First-principles data

- monoclinic hafnium oxide in P21/c, #14, C on the O site next to La on the Hf site, O sublattice position coordinated by 4 Hf atoms, mean separation 2.20 Å, total spin magnetization 1 μB (charge state 0), 0 μB (charge state -1): DFT-r2SCAN (remark: the host also self-traps holes; such barriers missed their lab check, and real ones can be far lower) classical barrier for hole capture at charge state -1 (configuration-coordinate diagram) 0.53 eV, Marcus activation energy for hole capture by the defect in charge state -1 0.48 eV
- AlN (aluminum nitride), Si on the Al site next to a N vacancy, N↑ − N↓ equivalent to 0 μB at q = 0 and 1 μB at q = -1: DFT-r2SCAN (remark: such barriers missed their lab check, and real ones can be far lower) Eb,n (classical, CC diagram, q = 0 before capture) 0.00 eV, electron capture barrier from Marcus theory (initial charge state 0) 0.00 eV
- beta-gallium oxide, C on the O site next to an O vacancy, O sites: CN = 3 to Ga, d_avg = 1.91 Å, and CN = 4 to Ga, d_avg = 2.01 Å, M = 0 μB (q = +2), 1 μB (q = +1), metastable at q = +2: DFT-HSE06 (remark: one charge is never the lowest (negative U); such barriers missed their lab check, and real ones can be far lower) Eb,n (classical, CC diagram, q = +2 before capture) 0.59 eV, electron capture barrier from Marcus theory (initial charge state +2) 0.58 eV
- 4H-SiC in P63mc, Ru on Si's site, on the hexagonal site of Si, net spin 1 μB at charge +1 and 0 μB at charge 0: DFT-r2SCAN (remark: such barriers missed their lab check, and real ones can be far lower) classical barrier for hole capture at charge state 0 (configuration-coordinate diagram) 0.07 eV, Marcus activation energy for hole capture by the defect in charge state 0 0.06 eV
- HfZrO4 (HZO) in Pc, #7, N on the O site, O site, 2 Hf + 2 Zr neighbours at a mean 2.19 Å, net moment 1 μB at charge +6 and 0 μB at charge +5: HISS (remark: it has rearranged away from the named sites; one charge is never the lowest (negative U); an unsure charge correction; a lower structure may be missing; the host also self-traps holes; such barriers missed their lab check, and real ones can be far lower) classical barrier for hole capture at charge state +5 (configuration-coordinate diagram) 0.13 eV